zinc-blende mercury(II) selenide, P substitutional on Se (P_Se), 1-in-27 replacement
functional: PET-OMAD-S (machine-learned potential)
substitution energy: 1.0 eV

ordered CdS0.75Se0.25 [Pmn21, No. 31], Al substitutional on Cd (Al_Cd) (site 1 of 3), 1-in-16 replacement
functional: N12
remark: doubtful: it includes the strain energy of another functional's geometry
substitution energy: 0.2 eV